LaIrBN [P4/nmm] by r2SCAN → G 80.1 GPa, Young's modulus 211 GPa, Poisson's ratio 0.32, ρ 10.4 g/cm3, bulk modulus B 192 GPa, universal elastic anisotropy index 0.29
Hf<sub>6</sub>BP<sub>2</sub> [P-62m, no. 189] by r2SCAN → Im ε<sub>inter</sub> at ħω = 3 eV 11, Im ε<sub>inter</sub> at ħω = 5 eV 13